Computed values

[hybrid DFT (HSE06)] monoclinic Nb3Ta8(001) surface [C2/m], 10.9 Å thick film (remark: doubtful: it includes the strain energy of another functional's geometry): surface energy γ = 2.90 J m-2
[hybrid DFT (HSE06)] trigonal InCuAgAu(11-20) surface [P3m1], 4.5 Å thick film: calculated E_gap = 0.00 eV